Computed values

| Crystal | Space group | Case | Method | Remark | Result |
|---|---|---|---|---|---|
| ZrRu(100) grown on BiCuS<sub>2</sub>(001) | - | - | r2SCAN+rVV10 | this method failed a lab check: work of separation | work of separation 3.36 J/m² |
| KZnF<sub>3</sub>(110) grown on ZrGeTe<sub>4</sub>(010) | - | - | r2SCAN+rVV10 | - | work of separation 0.294 J/m²; shortest distance across 2.85 Å; interface dipole 0.324 eV |
| Au(100)/HgCdTe<sub>2</sub>(001) [zincblende (100)] | - | - | r2SCAN+rVV10 with HSE06 band edges | this method failed a lab check: a barrier's change between two metals on one substrate | electron barrier -0.274 eV; hole barrier 0.707 eV |
| ZrCuSi2 | P4/nmm | - | r2SCAN | - | bulk modulus 137 GPa |
| Fddd TiSi2(010) on P-3m1 CaMg2As2(10-11), fit 2 | - | - | r2SCAN+rVV10 | this method failed a lab check: work of separation | work of separation 0.988 J/m² |
| Fm-3m KF(100) on I4/mmm K2HgO2(001) | - | - | r2SCAN+rVV10 | - | work of separation 0.636 J/m²; shortest distance across 2.54 Å; interface dipole 0.986 eV |
| Pt(111) grown on BaMg<sub>2</sub>Sb<sub>2</sub>(0001) | - | - | r2SCAN+rVV10 | - | shortest distance across 2.57 Å; interface dipole 2.39 eV |
| Ia-3 Dy2O3(110) on P-4m2 AlInAs2(112) [zincblende (110)] | - | - | r2SCAN+rVV10 | - | work of separation 0.888 J/m²; shortest distance across 1.77 Å; interface dipole -1.84 eV |
| PbSe(111) grown on Sb<sub>2</sub>Te<sub>3</sub>(0001) | - | - | r2SCAN+rVV10 | - | work of separation 0.320 J/m²; shortest distance across 3.54 Å; interface dipole -0.171 eV |
| Ga<sub>2</sub>AsP(100) [zincblende (110)] grown on CaIn<sub>2</sub>P<sub>2</sub>(10-10) | - | - | r2SCAN+rVV10 | - | work of separation 0.855 J/m²; shortest distance across 2.36 Å; interface dipole 1.09 eV |
| film of Ir(111) on Sc<sub>2</sub>Si<sub>2</sub>O<sub>7</sub>(110) | - | - | r2SCAN+rVV10 with HSE06 band edges | - | electron barrier 2.46 eV |
| P4/mmm NbIr(101) on R-3 CaSnO3(0001) | - | - | r2SCAN+rVV10 | this method failed a lab check: work of separation | work of separation 1.55 J/m² |
| Ta<sub>2</sub>Se(001) grown on cubic CdSe(110) | - | - | r2SCAN+rVV10 | - | shortest distance across 3.48 Å; interface dipole -0.650 eV |
| Cu<sub>2</sub>MoO<sub>5</sub> (copper molybdenum oxide) | C2/m, #12 | - | HSE06 | - | calculated least direct gap 3.16 eV |
| MgZrO<sub>3</sub> (magnesium zirconate) | R-3, #148 | (01-15) face | r2SCAN | - | surface energy 1.3 J/m² |
| Hf<sub>2</sub>S(10-10) grown on W<sub>2</sub>C(101), fit 2 | - | - | r2SCAN+rVV10 | - | work of separation 3.72 J/m²; shortest distance across 2.15 Å; contact potential -0.445 eV |